| Compound | Case | Theory | Selectivity |
|---|---|---|---|
| LAU-type SiO2 at 220 K and 3 bar | 10% Kr in Ar | PBE-D4 | 67.9 |